Simulation summary

ordered Ta0.5Nb0.5W (110) surface [Fm-3m, No. 225], t_film = 9.1 Å
functional: hybrid DFT (HSE06)
work function Φ: 4.87 eV